With PBEsol on r²SCAN+rVV10 geometries, we obtain for a vacuum-separated ZrO2 (100) slab containing 4 cation planes and constructed from the non-centrosymmetric orthorhombic structure (space group Pca2_1) (polar c axis, 2 O replaced with F (2 F per O) on each face of a 26 Å² surface cell) (remark: not checked against measurements; the bare film is only metastable) an energy change from the bare film (per O replaced by 2 F, taking up HF and giving off H2O, negative if favorable) of -2.258 eV.

With HSE06 on r²SCAN+rVV10 geometries, we obtain for a slab model of the tetragonal Hf0.5Zr0.5O2 (110) surface (P42/nmc, free-standing, 8 cation layers) (Miller indices referred to a 3.6 × 3.6 × 5.2 Å cell, alternating Hf and Zr planes, 2 H2O adsorbed per 26 Å² cell on each surface) (remark: the same calculation in r2SCAN+rVV10 missed its lab check; the bare film is only metastable; it may have no barrier to the lower form; only metastable) an energy change from the bare film (per H2O taken up, negative if favorable) of -1.438 eV.